Calculated properties

According to r²SCAN+rVV10, Se2Te in C2 has an electron effective mass at 25° from [101] of 0.10 m_e, an electron effective mass at 5° from [10−1] of 0.21 m_e and an electron effective mass along the b axis of 0.24 m_e.
At the r²SCAN+U level, BaF6Mo in R-3 shows an in-plane electron effective mass m*_ab of 49 m_e and a c-axis electron effective mass of 22 m_e.